Computed values

low-density amorphous InGaZnO4 (5.24 g/cm³), O atom (bonded to 1 In, 1 Ga and 1 Zn; 3.36 Å from the defect) at interstitial H (charge -1; as a hydroxyl; nearest metals Zn at 2.7 Å, In at 2.8 Å, Ga at 2.8 Å, In at 3.0 Å and Zn at 3.1 Å)
functional: HSE06 on r²SCAN geometries
remark: such values missed their lab check; a learned potential made the glass; metals trap two of the electrons, and in HSE06 such forms are almost never as stable as charge +1; includes a lasting rearrangement of the glass
¹⁷O C_Q: 5.81 MHz